Computed values

formula  space group  functional  result
CsRb4CuP2  P6_3/mmc  r2SCAN+rVV10  number of 5p electrons per cesium atom in filled states 5.9; VBM-referenced center of mass of the occupied Cs 5p partial DOS -10.12 eV; number of 4p electrons per rubidium atom in filled states 6.0; VBM-referenced center of mass of the occupied Rb 4p partial DOS -12.58 eV; number of 3d electrons per copper atom in filled states 9.8; VBM-referenced center of mass of the occupied Cu 3d partial DOS -2.19 eV
La2CuAuAl6  P4mm  r2SCAN  spectral width of the indefinite-permittivity range 0.00 eV; interband ε2 averaged over 800–2500 nm 38